Formula & Symmetry & Theory & Result \\
\hline
BaPtBiSb & Cmcm & r2SCAN+rVV10 & mean Bader basin volume V_Bader of Ba 28.0 Å³; mean Bader basin volume V_Bader of Pt 27.0 Å³; mean Bader basin volume V_Bader of Bi 26.2 Å³; mean Bader basin volume V_Bader of Sb 35.4 Å³ \\
monoclinic CuPdRbS5 & P21/m & r²SCAN & effective mass of electrons 2.30 mₑ \\
Th3VN6 & Cmc21 & r²SCAN & μ_0M 0.074 T; spin polarization ratio at the Fermi level -83 % \\
orthorhombic F2SSi & Pnna & r2SCAN+rVV10 & density-of-states mass of conduction electrons 3.6 mₑ; CB effective density of states at 300 K 1.7e+20 per cm³; ΔE to next CB 0.00 eV; hole effective mass m_h* 2.1 mₑ; density of states effective mass of holes 2.6 mₑ; effective valence band density of states (300 K) 1.1e+20 per cm³ \\